Computed values

Al2Ni2CoTi, slab cut parallel to the (010) plane, thickness: approx. 12 Å, indexing: ordered cell, substitution: Si for outermost Al
functional: HSE06 hybrid DFT
electron work function: 4.97 eV

MgTiZn (P4/nmm)
functional: DFT-LDA
density of states within about 0.2 eV of the Fermi energy: 0.702 states/eV per atom

Hf3MnN (Cmcm)
functional: DFT (PBEsol)
density of states within about 0.4 eV of the Fermi energy: 0.878 states/eV per atom
Hill-averaged shear modulus GH: 77.58 GPa
isotropic Young's modulus in the Voigt–Reuss–Hill (VRH) scheme: 204.5 GPa
Poisson's ratio (Hill): 0.318
vL (polycrystal): 4.691 km/s
polycrystalline transverse sound velocity: 2.422 km/s

Mg2PdAl (P63/mmc), (11-20) surface, 10.9 Å film
functional: vdW-DF-C09
theoretical VBM–CBM gap: 0.00 eV

RuBa3NaO6 (No. 167), cobalt substitutional on ruthenium, 1/4 substitution
functional: HSE06 hybrid DFT
remark: not the ground state
substitution energy E_sub: 2.50 eV

Ca2SCl2 (No. 166), isolated sheet, 1-layer
functional: DFT-LDA
E_vac − E_VBM: 7.38 eV

FeF2, (001) film, about 10 Å thick, with H for the outermost F
functional: r2SCAN meta-GGA
largest atomic spin magnetic moment: 3.758 μB

Y2IrGe, (010) film, about 8 Å thick (on the ordered crystal's own axes), with Rh for the outermost Ir
functional: DFT (PBEsol)
electron work function: 3.57 eV

Ti5Sb (Cmmm)
functional: DFT-LDA
density of states within about 0.2 eV of the Fermi energy: 1.194 states/eV per atom

PtCu2Al (I-4m2), neutral Cu-on-Pt antisite, 32-atom cell, from the pure elements
functional: DFT (PBEsol)
formation enthalpy: 1.26 eV

Bi2Ti6P (No. 189), (10-10) face, thickness t = 18.8 Å
functional: r2SCAN meta-GGA
mean nearest-neighbour (NN) spacing: 2.591 Å
height difference between the highest and lowest nuclei in the film: 17.03 Å
shortest interatomic contact: 2.449 Å

ordered Mg0.25Cd0.75Te (No. 38), sulfur substitutional on tellurium (next to 2 Cd and 2 Mg), 1/16 substitution
functional: AM05
remark: doubtful: it includes the strain energy of another functional's geometry
substitution energy E_sub: -0.45 eV

Zn4PS2Cl (No. 139)
functional: SevenNet-0 (machine-learned potential)
ΔEf: -0.42 eV per atom

GaZn3Ca2Ge4 (No. 21), silicon substitutional on germanium (site 1 of 3), 1/12 substitution
functional: DFT-LDA
density of states within about 0.4 eV of the Fermi energy: 0.248 states/eV per atom

BiSnAg (No. 107), (1 0 0) face, thickness t = 6.7 Å
functional: HISS
theoretical VBM–CBM gap: 0.00 eV

Mo2TiWS8 (No. 44), neutral titanium-on-molybdenum antisite defect, periodic cell with 24 atoms
functional: DFT-LDA
density of states within about 0.4 eV of the Fermi energy: 0.539 states/eV per atom